Computed values

crystal, symmetry, case, theory, result
monoclinic lithium titanium vanadium oxide LiTi2V2O6, C2, element: Li, r²SCAN, average Li binding energy at interstitial sites 1.20 eV atom⁻¹; average Li intercalation voltage 1.20 V; volume expansion upon Li insertion 2.0 %; energy above competing phases after full Li insertion 18 meV/atom; max. Li insertion strain (fully filled) 3.0 %
R-manganese dioxide, -, element: Li, r²SCAN+U, average Li binding energy at interstitial sites 3.27 eV atom⁻¹; average Li intercalation voltage 3.27 V; volume expansion upon Li insertion 14.6 %; inserted Li per f.u. 0.5; energy above competing phases after full Li insertion 34 meV/atom
orthorhombic cobalt manganese fluoride CoMnF8, Imm2, element: Li, r²SCAN+U, average Li binding energy at interstitial sites 6.87 eV atom⁻¹; average Li intercalation voltage 6.87 V; volume expansion upon Li insertion 10.9 %; inserted Li per f.u. 1; energy above competing phases after full Li insertion 35 meV/atom